Simulation summary

| compound | space group | functional | result |
|---|---|---|---|
| KPN₂ | I4̄2d | DFT (r2SCAN) | average Bader charge of K 0.81 e; average Bader charge of P 3.65 e; average Bader charge of N -2.23 e |
| WRuAl | Cmcm | DFT (r2SCAN) | formation enthalpy -0.43 eV/atom |
| C₁₂H₁₂CuN₁₂ | C2/c | r2SCAN+rVV10 | electron DOS mass mde 18 mₑ; Nc at 300 K 1.9e+21 per cm³; splitting between the lowest CB and the next like-spin CB 0.00 eV; valence-band density-of-states effective mass 13 mₑ; effective DOS Nv (T = 300 K) 1.2e+21 per cm³; VB1–VB2 splitting in the spin channel of the VBM 0.00 eV |
| BaGa₃Al | I4mm | DFT (r2SCAN) | bulk elastic modulus 54 GPa |